r2SCAN shifted to the HSE06 gap predicts that Yb2WO6 [P2/c] has a photon energy at which the direct absorption coefficient reaches 1 μm⁻¹ of 4.50 eV, a calculated E_onset − E_g of 0.08 eV, a photon energy at which the direct absorption coefficient reaches 10 μm⁻¹ of 4.64 eV, an α at 589 nm (direct transitions only) of 0.00 per μm and an ideal PCE at 0.5 μm absorber thickness (direct transitions only) of 0.0 %.

r²SCAN gives SrNi2P2 [P4/nmm] a wavelength of the dip in reflectivity of 430 nm and a reflectance at the dip of 27 %.

r²SCAN gives Zr3Co7Ni2 [R-3m] a local magnetic moment on Ni of 0.18 Bohr magnetons.

r²SCAN gives Ti3IrSe6 [R-3] a bulk modulus K of 79 GPa.